Calculated properties

GGA-PBEsol run on TaMoCo5Pt (Amm2, no. 38), zirconium-for-tantalum substitution, 25% Zr finished: density of states within about 0.4 eV of the Fermi energy = 0.900 states/eV per atom, DOS spin polarization near E_F = -8.94 %, net μ_spin per cell = 7.572 μB, maximum local spin moment = 0.540 μB
r2SCAN+SOC run on Ta4W3Mo4 (C2/m, no. 12) (remark: doubtful: it includes the strain energy of another functional's geometry) finished: E_f = -0.10 eV per atom
PET-OMat-S (machine-learned potential) run on BaMg2AuSi (I4mm) finished: elastic stiffness constant C44 = 27.56 GPa, ν_VRH = 0.281, aggregate compressional wave velocity V_P = 3.779 km/s, transverse elastic wave velocity in the polycrystal = 2.085 km/s, elastic Debye temperature θ_D = 236.9 K
GGA-PBEsol run on Cd6Te5Se (Cm, no. 8) finished: mean atomic volume = 33.2 Å3/atom
MS2 run on HfSnS2Te2 (Imma, no. 74) finished: density of states within about 0.4 eV of the Fermi energy = 0.258 states/eV per atom
HSE run on Na2MgZrSe4 (P2/m, no. 10), neutral native magnesium interstitial, 32-atom cell finished: calculated largest E_g near the Fermi energy = 1.389 eV, net μ_spin per cell = 0.000 μB, maximum local spin moment = 0.000 μB
HSE run on Zr2MoGe2 (P4/mbm), (100) surface, 10.2 Å film (remark: doubtful: it includes the strain energy of another functional's geometry) finished: γ_surf = 2.51 J m⁻²
rVV10 run on PdSe6I2 (P-1, no. 2) finished: E_f = -0.18 eV per atom
rVV10 run on TiPt2S2Se4 (P-3m1), neutral S vacancy, 36-atom cell, from the pure elements finished: ΔE_f = 2.37 eV
r²SCAN run on AgZnPO4 (I-4, no. 82) (remark: doubtful) finished: directionally averaged hole effective mass (harmonic mean) = 4.244 m0
SevenNet-0 (machine-learned potential) run on MgLaYAg (110) (P4mm, no. 99), 10.6 Å film finished: γ_surf = 0.59 J m⁻²
r2SCAN+D3(BJ)-ATM run on MgPt3 (Cmmm, no. 65), neutral magnesium-on-platinum antisite defect (next to 4 Mg and 8 Pt), 32-atom cell, Pt-rich finished: ΔE_f = 1.78 eV
LDA run on Sc6RuGa2 (P-62m), (10-10) surface, 19.8 Å film finished: density of states within about 0.2 eV of the Fermi energy = 1.323 states/eV per atom
HSE run on Ag2Te2Se (P-1, no. 2) finished: calculated HOMO-LUMO energy gap ΔE_HL = 0.000 eV
r²SCAN run on Zr7TiSi4 (Amm2, no. 38) finished: mean atomic volume = 18.9 Å3/atom
r²SCAN run on Hf2Au8Zn (010) (Immm, no. 71), 9.8 Å film finished: density of states within about 0.2 eV of the Fermi energy = 0.396 states/eV per atom